Simulation summary

Sr2Mg5In3 (space group P-4m2) by PBEsol (remark: doubtful) -> density of states within about 0.4 eV of the Fermi level 0.508 states/eV per atom
La2RuPd(110) (space group No. 225), film 7.5 angstroms in thickness by HSE06 -> work function 3.13 eV
Ba3Pt7B2 (space group C2/m), Ga substituting for B, 1 in 6 by r2SCAN -> substitution energy 0.12 eV
Pt2Cu, (0001) thin film, roughly 13 Å in thickness, outermost Pt sites occupied by Au by HSE12 -> computed band gap 0.00 eV
La2GeI2, 2D form by vdW-DF3-opt1 -> ionization potential 5.05 eV
Ti3InN2 (space group P63/mmc), neutral Ti vacancy (6-fold site), 48-atom cell by HSE06 -> density of states within about 0.4 eV of the Fermi level 0.398 states/eV per atom
Hf2Pt3S7Se3, 2D form by BEEF-vdW (remark: doubtful) -> ionization potential 5.74 eV
L12 Pt3Ag (space group No. 221), lithium on the platinum site (LiPt), dopant: Li, 4.17% by r2SCAN -> density of states within about 0.4 eV of the Fermi level 0.800 states/eV per atom
AuBi2F12 (space group No. 2), 2D form, 1L nanosheet by optB88-vdW -> work function 9.86 eV
Au8CuGe2 (space group C2/m), (010) surface, 5.3 Å film by r2SCAN -> density of states within about 0.2 eV of the Fermi level 0.267 states/eV per atom
2H-ScCuO2 by DD-r2SCANH -> computed widest gap near the Fermi level 3.995 eV, computed gap between filled and empty levels 3.995 eV [measured: ScCuO2 (phase not stated): optical gap = 3.3 eV]
TaSSe, sheet by r2SCAN (remark: doubtful) -> work function 5.84 eV
Fe2TlSnO6 (space group No. 146), manganese on the iron site (MnFe) (site 2 of 2), 1-in-8 replacement by r2SCAN (remark: doubtful: the cells may differ in a second way, such as a distortion that only some of them made, so their differences needn't come from the stated change) -> density of states within about 0.4 eV of the Fermi level 0.327 states/eV per atom, spin polarisation near the Fermi level -9.74 %, net spin moment of the cell 0.563 μB
CuAlTe2 (space group No. 122), rhenium on the aluminum site (ReAl), 1-in-8 replacement by PBEsol -> substitution energy 3.93 eV
Hg2Zn3SeS2Te2 (space group No. 8) by HSE06 -> computed band gap 0.86 eV
Mg2PtGaO6 (space group R3), Si substituting for Ga, 1 in 4 by r2SCAN -> density of states within about 0.4 eV of the Fermi level 0.381 states/eV per atom